* α-cristobalite SiO2(101) with a single-silanol density of 4.9 nm⁻², band of the Zr-N stretch of N bonded to two C and Zr (mixed with the skeletal bend at N bonded to two C and Zr; the lower in wavenumber of 2 such; one mode per cell) at the reacting site after the step O-SiMe3* + ZrCp(NMe2)3 → O-Zr(C5H5)(NMe2)2* + SiMe3(NMe2) (earlier: SiMe3(NMe2) binds at O-H and loses NMe2 as HNMe2), lateral cell size 1.6 nm²: r2SCAN+rVV10 (remark: such values missed their lab check in r2SCAN+rVV10; the product may have lower forms) harmonic vibrational frequency 499 cm⁻¹, harmonic band position after H → D exchange 442 cm⁻¹